Simulation summary

monoclinic KHC3O2 (P21/c), p-type conduction
functional: HSE06+SOC
remark: The holes are so heavy that they may hop rather than move in bands, which the calculation assumes
S (900 K, doping 1e+18 cm⁻³): 818 μV K⁻¹
S (900 K, doping 1e+19 cm⁻³): 620 μV K⁻¹
S (900 K, doping 1e+20 cm⁻³): 420 μV K⁻¹
S (900 K, doping 1e+21 cm⁻³): 215 μV K⁻¹

monoclinic MnGeS3 (P21/c), temp. 300 K
functional: r2SCAN+rVV10
κ_L along a: 0.82 W/m-K
κ_lat (b axis): 0.98 W/m-K
κ_L along c: 3.9 W/m-K

trigonal KW3Cl9 (P-31m)
functional: r2SCAN+U
remark: without LO-TO splitting
highest Γ-point phonon frequency: 336 cm-1

hexagonal WMo3Se2S6 (P-6m2), temp. 600 K
functional: r2SCAN+rVV10
median free path of the heat carriers: 92 nm
median phonon group velocity (heat-carrying modes): 3.2 km s⁻¹
median lifetime of the phonons responsible for heat conduction: 21 ps

Na2BaAl4Si4O16 (Iba2), at 600 K
functional: r2SCAN
κ_L along a: 1.8 W/m-K
κ_lat (b axis): 2.0 W/m-K
κ_L along c: 2.2 W/m-K

cubic La2Pd2O7 (Fd-3m)
functional: r2SCAN
formation energy: -2.02 eV atom⁻¹

rhombohedral KPrTe2 (R-3m), p-type conduction
functional: HSE06
peak τ-scaled power factor σS²/τ at room temperature: 8.3 ×10¹⁰ W/(m K² s)
peak τ-scaled power factor σS²/τ at 600 K: 21 ×10¹⁰ W/(m K² s)
peak τ-scaled power factor σS²/τ at 900 K: 37 ×10¹⁰ W/(m K² s)

InV3O9 (C2/c), electrons
functional: HSE06+SOC
S (900 K, doping 1e+18 cm⁻³): -758 μV K⁻¹
S (900 K, doping 1e+19 cm⁻³): -560 μV K⁻¹
S (900 K, doping 1e+20 cm⁻³): -361 μV K⁻¹
S (900 K, doping 1e+21 cm⁻³): -163 μV K⁻¹

NaAlO2 (Pna21)
functional: HSE06
clamped-ion dielectric permittivity ε(∞): 2.43
RI: 1.56
Δn: 0.012
reflectance in the transparent region below the gap: 0.048
electronic polarizability: 3.78 Å³ per formula unit
lab value: refractive index 1.566 (at 589 nm)

KZnSb (P-6m2)
functional: HSE06
clamped-ion dielectric permittivity ε(∞): 8.36
RI: 2.89
Δn: 1.156
reflectance in the transparent region below the gap: 0.236
electronic polarizability: 15.7 Å³ per formula unit

triclinic BaSiTe3 (P-1)
functional: r2SCAN and r2SCAN+rVV10
static dielectric constant κ: 24.4

rhombohedral CaBiO3 (R3), p-type conduction
functional: r2SCAN+SOC
remark: The holes are so heavy that they may hop rather than move in bands, which the calculation assumes
S (600 K, doping 1e+18 cm⁻³): 811 μV K⁻¹
S (600 K, doping 1e+19 cm⁻³): 612 μV K⁻¹
S (600 K, doping 1e+20 cm⁻³): 414 μV K⁻¹
S (600 K, doping 1e+21 cm⁻³): 216 μV K⁻¹